DFT results

| Formula | Space group | Theory | ΔEf [eV/atom] |
|---|---|---|---|
| Cd2TeS | R3m | DFT-r2SCAN | -0.64 |
| thoreaulite (Ta2SnO6) | - | r²SCANh | -2.74 |